Computed values

Compound; Symmetry; Functional; Formation enthalpy [eV/atom]
manganese technetium bromide MnTcBr6; P-31m; r2SCANh; -0.92